- TiIr2 (I4_1/amd): DFT-r2SCAN E_form -0.87 eV per atom